Task: estimate the PET-OMAD-S (machine-learned potential) result for As2Sc3Se (Immm, no. 71).
Answer: lowest optical phonon at the zone centre (negative if imaginary) 105.1 cm⁻¹

Task: estimate the LDA result for AlCaMgZn (F-43m, no. 216) (P = 6 GPa).
Answer: lowest optical phonon at the zone centre (negative if imaginary) 141.6 cm⁻¹

Q: What does PET-MAD-S 1.6 (machine-learned potential) give for SrSF (C2/m)?
A: The lowest optical phonon at the zone centre (negative if imaginary) is 93.18 cm⁻¹.

Task: estimate the r²SCAN result for ordered In0.25Ga0.75P0.5As0.5 (Amm2, no. 38).
Answer: lowest optical phonon at the zone centre (negative if imaginary) 59.63 cm⁻¹

Q: What does r²SCAN give for Ga3P2Sb (I-4m2, no. 119) ((001) plane strained biaxially by +2.4%) (remark: doubtful: the differences between the cells may be largely numerical noise or rounding)?
A: The lowest optical phonon at the zone centre (negative if imaginary) is 63.42 cm⁻¹.

Task: estimate the MACE-MPA-0 (machine-learned potential) result for Mn2Ni3Y (P6/mmm, no. 191).
Answer: lowest optical phonon at the zone centre (negative if imaginary) 44.99 cm⁻¹

Task: estimate the PBEsol result for ordered Mg0.5Hg0.5O (Pmmn, no. 59).
Answer: lowest optical phonon at the zone centre (negative if imaginary) 44.73 cm⁻¹

Q: What does MACE-MPA-0 (machine-learned potential) give for Ru2V (Immm, no. 71) ((100) plane strained biaxially by -0.8%)?
A: The lowest optical phonon at the zone centre (negative if imaginary) is 67.00 cm⁻¹.

Task: estimate the r²SCAN result for SSe5Zn6 (P3m1, no. 156).
Answer: lowest optical phonon at the zone centre (negative if imaginary) 33.76 cm⁻¹, mean lattice thermal conductivity at 300 K 13.66 W/(m K), lattice thermal conductivity across the c axis at 300 K 14.82 W/(m K) and mean lattice thermal conductivity at 300 K with a single isotope of each element 14.25 W/(m K)

Task: estimate the r²SCAN result for CGe3Pb4 (P-4m2, no. 115) (remark: metallic, and in good metals electrons carry most of the heat; the lattice part leaves out scattering by electrons, so may be too high).
Answer: lowest optical phonon at the zone centre (negative if imaginary) 27.67 cm⁻¹, mean lattice thermal conductivity at 300 K 6.113 W/(m K), lattice thermal conductivity across the c axis at 300 K 6.664 W/(m K), lattice thermal conductivity along the c axis at 300 K 5.012 W/(m K) and mean lattice thermal conductivity at 300 K with a single isotope of each element 6.214 W/(m K)

Q: What does r²SCAN give for Cu2In (C2/c, no. 15) ((010) plane strained biaxially by -1.2%)?
A: The lowest optical phonon at the zone centre (negative if imaginary) is 47.62 cm⁻¹.

Q: What does r²SCAN give for In3Ru (P4_2/mnm, no. 136) ((110) plane strained biaxially by -1%)?
A: The lowest optical phonon at the zone centre (negative if imaginary) is 49.47 cm⁻¹.

Q: What does PBEsol give for Rh2SnY (I4/mmm, no. 139) ([110], [001] shear strain component = +1.5%)?
A: The lowest optical phonon at the zone centre (negative if imaginary) is 123.7 cm⁻¹.

Task: estimate the r2SCAN+D3(BJ) result for ordered SrS0.25Se0.75 (P4/mmm, no. 123).
Answer: lowest optical phonon at the zone centre (negative if imaginary) 52.11 cm⁻¹, mean electronic relative permittivity 4.621, long-wavelength refractive index (mean over directions) 2.150 and birefringence (extraordinary less ordinary index) -0.002

Task: estimate the PET-OMat-S (machine-learned potential) result for Cu2Sb-type MnAlGe (P4/nmm) (at 15 GPa).
Answer: lowest optical phonon at the zone centre (negative if imaginary) 140.0 cm⁻¹

Q: What does PET-OMAD-S (machine-learned potential) give for Al3In2N3P2 (R3m, no. 160) (lattice fixed to that of Ga2Al3N3P2)?
A: The lowest optical phonon at the zone centre (negative if imaginary) is -30.00 cm⁻¹.

Q: What does PET-OMat-S (machine-learned potential) give for Mo4N3 (I4/mmm, no. 139) (lattice fixed to that of Nb4N3)?
A: The lowest optical phonon at the zone centre (negative if imaginary) is -192.0 cm⁻¹.

Q: What does PET-OMAD-S+D3(BJ) (machine-learned potential) give for BeS5Zn4 (I-4m2, no. 119) ((001) plane strained biaxially by +2.4%)?
A: The lowest optical phonon at the zone centre (negative if imaginary) is 71.87 cm⁻¹.

Task: estimate the PBEsol result for Pd2GeSi (P4mm).
Answer: lowest optical phonon at the zone centre (negative if imaginary) 111.2 cm⁻¹, resistivity from phonons at 300 K (in the basal plane) 14.18 μΩ cm, resistivity from phonons at 300 K (along c) 8.884 μΩ cm, electron-phonon coupling constant λ 0.279 and electrons' mean free path at 300 K 13.58 nm

Q: What does MACE-MPA-0 (machine-learned potential) give for Ag4CuRh (I422, no. 97)?
A: The lowest optical phonon at the zone centre (negative if imaginary) is 46.84 cm⁻¹.

Task: estimate the r²SCAN result for B2 RhAl (Pm-3m) (+1% uniaxial strain along [110]).
Answer: lowest optical phonon at the zone centre (negative if imaginary) 278.0 cm⁻¹

Q: What does PBEsol give for Cd2Sn2ZnSe5 (R3m)?
A: The lowest optical phonon at the zone centre (negative if imaginary) is -29.12 cm⁻¹.

Task: estimate the r²SCAN result for Cd3PbS4 (Cm, no. 8).
Answer: lowest optical phonon at the zone centre (negative if imaginary) 32.96 cm⁻¹

Task: estimate the HISS result for H6Mg2Sr (P-31m, no. 162).
Answer: lowest optical phonon at the zone centre (negative if imaginary) 123.2 cm⁻¹